Computed values

## RhAgTe4 in P2/m, no. 10, Sb substituting for Ag (Sb(Ag)), 1 out of 4
GGA-PBEsol results
ΔE_sub: -0.04 eV

## WRuNi2 in I-4m2, no. 119, Au substituting for Ru (Au(Ru)), 1 out of 8
r²SCAN results
ΔE_sub: 0.62 eV

## La2Pd4As3Te in C222, no. 21, Pb substituting for As (Pb(As)) (5-fold site), 1 out of 9
r2SCAN-L results
remark: doubtful: it includes the strain energy of another functional's geometry
ΔE_sub: 0.82 eV

## ordered Mg0.5Hg0.5Te in Pmn2_1, no. 31, Cd substituting for Hg (Cd(Hg)), 1 out of 8
DFT-LDA results
remark: doubtful: it includes the strain energy of another functional's geometry
ΔE_sub: -0.47 eV

## MoNi5 in F-43m, Re substituting for Mo, 1 in 4
GGA-PBEsol results
ΔE_sub: 0.79 eV

## Hf4C2SbAs in P-6m2, Nb substituting for Hf (site 1 of 2), 1 in 16
SevenNet-0 (machine-learned potential) results
ΔE_sub: 0.69 eV

## Ti3RhZn2 in P4mm, Hg substituting for Zn (next to 1 Rh, 9 Ti and 4 Zn), 1 in 8
r²SCAN results
ΔE_sub: 0.44 eV

## HfRhGe in P31m, no. 157, Zn substituting for Ge (Zn(Ge)) (next to 3 Hf and 6 Rh), 1 out of 9
PET-OMAD-S (machine-learned potential) results
ΔE_sub: 0.75 eV

## A15 triniobium aluminide in Pm-3n, no. 223, Sb substituting for Al (Sb(Al)), 1 out of 8
PET-OMat-S (machine-learned potential) results
ΔE_sub: -0.44 eV

## MoP2 (molybdenum diphosphide) in Cmc2_1, no. 36, vanadium substituting for Mo, 1 out of 12
GGA-PBEsol results
ΔE_sub: -0.08 eV

## Ru5Al6 in C2/m, no. 12, Ni substituting for Al (Ni(Al)) (13-fold site), 1 out of 18
HSE results
ΔE_sub: 2.53 eV

## ZrW2O8 (zirconium tungstate) in Pmn2_1, no. 31, Ta substituting for Zr (Ta(Zr)), 1 out of 4
r2SCAN+rVV10 results
ΔE_sub: 2.81 eV

## TaNb5Mo6 in C2/m, Mn substituting for Nb (site 3 of 3), 1 in 10
r²SCAN results
ΔE_sub: 1.29 eV

## Si3CGe2 in P3m1, no. 156, Sb substituting for Ge (Sb(Ge)) (site 1 of 2), 1 out of 8
SevenNet-l3i5 (machine-learned potential) results
remark: doubtful: it relaxed to a cell whose proportions differ from the given one's by over 8%
ΔE_sub: 0.93 eV

## InFeF3 in Pm-3m, Hg substituting for In, 1 in 8
GGA-PBEsol results
ΔE_sub: 0.27 eV

## Zr3Fe2Si3 in Cmcm, no. 63, Ge substituting for Si (Ge(Si)) (next to 2 Fe and 7 Zr), 1 out of 18
DFT-LDA results
remark: doubtful: it includes the strain energy of another functional's geometry
ΔE_sub: 0.20 eV

## ZnTa2O6 (zinc tantalate) in P4_2/mnm, no. 136, Bi substituting for Ta (Bi(Ta)), 1 out of 8
PET-OMat-S+D3(BJ) (machine-learned potential) results
ΔE_sub: 7.36 eV

## Cs2Mo3As3 in P-6m2, no. 187, Ge substituting for As (Ge(As)) (site 2 of 2), 1 out of 12
GGA-PBEsol results
ΔE_sub: 1.11 eV

## chalcopyrite copper indium sulfide in I-42d, no. 122, Bi substituting for In (Bi(In)), 1 out of 8
SevenNet-0+D3(BJ) (machine-learned potential) results
ΔE_sub: 1.23 eV

## SrHfP2O8 in C2/m, no. 12, Ge substituting for P (Ge(P)), 1 out of 6
HSE results
ΔE_sub: 5.32 eV

## Cs2AgNbS4 in P-1, no. 2, Cd substituting for Ag (Cd(Ag)), 1 out of 4
HSE results
ΔE_sub: 0.67 eV

## Nb4C2SiGe in P-6m2, no. 187, N substituting for C (N(C)), 1 out of 8
r²SCAN results
ΔE_sub: -0.65 eV

## Hg2Zn3S4Se in Cm, no. 8, P substituting for S (P(S)) (site 3 of 4), 1 out of 20
optPBE-vdW results
remark: doubtful: it includes the strain energy of another functional's geometry
ΔE_sub: 1.86 eV

## Mg2VNi9 in P4/mmm, Ti substituting for V, 1 in 4
GAM results
remark: doubtful: it includes the strain energy of another functional's geometry
ΔE_sub: -0.30 eV